{"formula": "CrBO₄(100) surface", "sg": "I-4", "case": "4.6 Å thick layer", "xc": "r2SCAN+rVV10", "remark": "doubtful: it includes the strain energy of another functional's geometry", "surface energy γ [J/m²]": 0.66}
{"formula": "Pd₄AlGaS₆", "sg": "P1", "xc": "WC", "remark": "doubtful: it includes the strain energy of another functional's geometry", "mixing energy relative to Pd₂GaS₃ and Pd₂AlS₃ in the Cm structure [meV/atom]": 0.951}
{"formula": "Zn₇Al", "sg": "P-6m2", "case": "point defect V_Al⁰, in the zinc-rich limit, using a cell of 48 atoms", "xc": "r2SCAN+D3(BJ)-ATM", "formation energy [eV]": 0.49}
{"formula": "beta-MgMoO₄", "case": "point defect Ti_Mg (site 2 of 2), 1/4 substitution", "xc": "EV93", "E_onset (α = 10 μm⁻¹) [eV]": 0.625, "optical reflectivity at a wavelength of 589 nm [%]": 10.94, "index of refraction at 589 nm": 1.985, "extinction coefficient at 589 nm": 0.075, "index of refraction at 193 nm": 1.939, "extinction coefficient at 193 nm": 0.811}